Computed values

Within PBE, orthorhombic barium metaplumbate (Imma) (C2/m before relaxation) is found to have an energy relative to the Imma structure of 0.00 meV/atom. spinel magnesium gallate was studied in PBEsol (remark: doubtful: it includes the strain energy of another functional's geometry), where its energy relative to the Imma structure equals 4.05 meV/atom.